Computed values

Compound & Symmetry & Case & Functional & Energy of formation [eV per atom] & experiment \\
\hline
delta2-MoN & - & - & GGA-PBE & -0.4 & MoN (phase not stated): formation enthalpy = -17 kcal/mol \\
LuAuGe & P6$_{3}$mc, #186 & - & PET-OMAD-S (machine-learned potential) & -0.8 & - \\
Al$_{2}$B$_{2}$N$_{2}$AsP & P3m1, #156 & (3+3) SL & MACE-MPA-0 (machine-learned potential) & -0.6 & - \\
CsRbCu$_{2}$S$_{4}$ & Amm2, #38 & (3+3) SL & PET-OMAD-S (machine-learned potential) & -0.6 & - \\
LiCuClBr & Pm, #6 & (2+2) SL & PET-OMat-S (machine-learned potential) & -1.1 & - \\
SrH2 & Fm-3m & - & PBE+D3(BJ) & -0.6 & SrH2 (Pnma): formation enthalpy = -43 kcal/mol (298 K) \\
In$_{2}$Al$_{2}$AsPSb$_{2}$ & Pmm2, #25 & (2+2) SL & GGA-PBE & -0.2 & - \\
TaVNb$_{2}$As$_{2}$P$_{2}$ & Pmm2, #25 & (1+1) SL & PET-OMAD-S (machine-learned potential) & -0.8 & - \\